compound & system & method & remark & result \\
\hline
(1̄11) facet of monoclinic HfO₂ bearing 2.3 terminal and 6.9 bridging chlorine atoms per square nanometer & tetrakis(tert-butoxo)hafnium adsorbed, cell footprint 1.31 nm² & transition-state theory on optB88-vdW//r2SCAN+rVV10 & not checked against measurements; includes the strain of a crowded layer & activation energy for molecular desorption from the Arrhenius equation at 250 °C 1.19 eV; log10 k_des (k_des in s⁻¹) for desorption of the intact molecule at 150 °C 5.0; log10 k_des (k_des in s⁻¹) for desorption of the intact molecule at 250 °C 7.7; log10 k_des (k_des in s⁻¹) for desorption of the intact molecule at 350 °C 9.5; log10 k_des (k_des in s⁻¹) for desorption of the intact molecule at 450 °C 10.8 \\
O-covered TiN(111) (1 ML O in the sites the next N layer would occupy), 1/3 of the O carrying H & reaction O-H* + Zr(NMe2)4 → O-Zr(NMe2)3* + HNMe2 (with further changes of bonds; Zr(NMe2)4 = tetrakis(dimethylamido)zirconium), cell footprint 0.93 nm² & rev-vdW-DF2//r2SCAN+rVV10 & not checked against measurements; other bonds change too & overall reaction energy, separated reactants to separated products -3.00 eV \\
clean W(110) & reaction [C2H6N]* + WF6 → F* + [C2H6N]WF5 at a full inhibitor layer of bis(dimethylamino)dimethylsilane (bound by SiMe2(NMe2)2 → SiC4H12N* + C2H6N*; 1.3 per nm²), surface cell area 1.48 nm², p = 10 Pa & transition-state theory on r2SCAN+rVV10 & not checked against measurements; a lower path may exist; an unconfirmed saddle; other bonds change too; with estimated vibrations & log10 of net reaction events per site per second at 250 °C, disregarding competing reactions 2.5; log10 of net reaction events per site per second at 400 °C, disregarding competing reactions 3.2; log10 of net reaction events per site per second at 550 °C, disregarding competing reactions 3.5 \\